At the LDA level, the (112̄0) face of BeGeAs₂ in R3m, no. 160 (7.6 Å thick film) shows a valence band maximum below the vacuum level of 5.15 eV.

According to PBEsol, the (010) face of Sc₂S₃ in C2/m, no. 12 (21.9 Å thick film) has a conduction band minimum below the vacuum level of 4.44 eV.

At the rev-vdW-DF2 level, PtNbSSe₃ in P3m1, no. 156 shows a DOS within ~0.4 eV of EF of 0.421 states/eV per atom.

According to PBE, V_Hf⁰ (site 2 of 2) in ZrHf₃O₈ in Amm2, no. 38 (24-atom supercell) (remark: doubtful) has a cell spin magnetic moment of 4 μ_B and a largest local magnetic moment (spin contribution) of 0.638 μ_B.

At the optB86b-vdW level, the (111) face of Sn₂Ag in Fm3̄m, no. 225 (11.8 Å thick film) (remark: doubtful: it includes the strain energy of another functional's geometry) shows a surface energy γ of 0.61 J/m^2.

At the optB86b-vdW level, Ga_Si (site 3 of 3) in TaSiC₂ in P3m1, no. 156 (1 of 9 replaced) (remark: doubtful: it includes the strain energy of another functional's geometry) shows a substitutional energy of 0.92 eV.

At the PBE level, N_B in CrB-type NbB in Cmcm, no. 63 (1 of 14 replaced) (remark: doubtful: it includes the strain energy of another functional's geometry) shows a substitutional energy of 1.76 eV.

According to PBE, V_N⁰ (next to 4 Ga) in Ga₃InN₂As₂ in Amm2, no. 38 (relative to the pure elements, supercell of 32 atoms) (remark: doubtful: it includes the strain energy of another functional's geometry) has a formation energy E_f of 0.49 eV.

At the PBEsol level, V_Hf⁰ in ZrSi2-type HfSi₂ (30-atom supercell) shows an average displacement of first-nearest-neighbor atoms away from the defect site of -0.128 Å and a greatest distance moved by any host atom of 0.219 Å.

According to PBE+D3(BJ), a nanosheet of CoSO in P3m1, no. 156 (1L) (remark: doubtful) has a work function of 5.36 eV.

According to PBEsol, the (100) face of Al₂GaN₂As in I4̄m2, no. 119 (10.1 Å thick film) has a DOS within ~0.2 eV of EF of 0.116 states/eV per atom.

Experiment gives GaS (P63/mmc) a smallest direct gap of 2.8 eV (298 K, approximate one-photon absorption edge). According to r2SCAN+D3(BJ), beta-GaS in P6₃/mmc, no. 194 has a calculated minimum vertical band gap of 2.079 eV.

At the PBEsol level, WIn₆O₁₂ in R3̄, no. 148 (remark: doubtful: it includes the strain energy of another functional's geometry) shows a formation energy per atom of -1.77 eV atom⁻¹.

At the LDA level, a nanosheet of PtTe in R3̄m, no. 166 (1L) shows a cleavage energy Ecl of 0.75 J/m^2.

As measured, bulk SnS (orthorhombic, Pnma) has a band gap of 1.1 eV (approximate). According to LDA, the (010) face of α-SnS (8.0 Å thick film) has a calculated band gap of 0.90 eV.

At the LDA level, the (110) face of NiCoSi₄ in I4₁/amd, no. 141 (3.8 Å thick film) shows a DOS within ~0.2 eV of EF of 0.508 states/eV per atom.

According to PBEsol, a thin (0001)-oriented layer of Cd₃Mg (film thickness ~10 Å) has a DOS within ~0.2 eV of EF of 0.371 states/eV per atom.

At the PBE level, TiZrHf₂Si₄ in Pm, no. 6 shows a lattice constant a of 5.219 Å, a b-axis length of 3.754 Å and a c-axis lattice parameter of 6.858 Å.

In the lab, MoNa2O4 (Fd-3m) shows an optical gap of 4.57 eV (absorption edge from [F(R)hv]^2 plot, UV-Vis diffuse reflectance). At the HSE06@PBE level, cubic MoNa₂O₄ shows a calculated band gap of 6.21 eV.

At the PBE level, the (100) face of Pb₄AuRh in I422, no. 97 (13.9 Å thick film) shows a calculated band gap of 0.00 eV.

At the PBEsol level, Mo_V in VLuS₄ in I4₁/amd, no. 141 (1 of 6 replaced) shows a lattice constant a of 8.731 Å, a c-axis lattice parameter of 7.095 Å, a mean distance between the dopant and its 4 nearest neighbours of 2.179 Å and a relative change in volume per atom of 0.665 %.

Experiment gives AgGaSe2 (I-42d) a = 5.96 Å. At the PBE level, chalcopyrite AgGaSe2 in I-42d shows a lattice constant a of 6.050 Å and a c-axis lattice parameter of 11.30 Å.

According to revPBE+D3(BJ), a neutral In interstitial in GaIn5N6 in P3m1 (36-atom cell, from the pure elements) (remark: doubtful: it includes the strain energy of another functional's geometry) has a formation energy E_f of 3.73 eV.

According to PBEsol, the (001) face of SnZnO₃ in C2/m, no. 12 (17.6 Å thick film) has a valence band maximum below the vacuum level of 7.72 eV.

According to MACE-MPA-0 (machine-learned potential), the (001) face of GaMo₄S₈ in F4̄3m, no. 216 (4.8 Å thick film) has a surface energy γ of 0.53 J/m^2.

According to PBEsol, the (010) surface of InGa2P2As in Imm2 (4.0 Å film) has a mean NN distance of 2.350 Å, a distance between the top and bottom atomic planes of the slab of 4.887 Å and a shortest interatomic distance d_min of 2.276 Å.

At the PBE level, N_C in WNbCSi in Pmm2, no. 25 (doped with 12.5% nitrogen) shows a DOS within ~0.4 eV of EF of 0.423 states/eV per atom.

According to r2SCAN, Sc2In2AlN5 in C2/m has an atomic volume of 11.4 Å³/atom.

Experimentally, bulk OsS2 (pyrite, Pa-3) has an optical gap of 2.0 eV (polycrystal). At the r2SCAN level, the (001) face of pyrite-type OsS₂ (8.4 Å thick film) shows a calculated band gap of 0.81 eV.

According to LDA, a nanosheet of Al₂SeS in P3m1, no. 156 (4-layer stack) has a valence band maximum below the vacuum level of 5.77 eV.

According to r2SCAN, the (11-20) surface of Nb2CSb MAX phase in P63/mmc (6.6 Å film) has a work function of 4.08 eV.

According to WC, Ca substituting for Y in a sheet of YInSSe2 (25% Ca) (remark: doubtful) has a work function of 7.16 eV.